First-principles data

WC gives cubic NaSrAs (space group F-43m) a computed bandgap energy of 1.27 eV.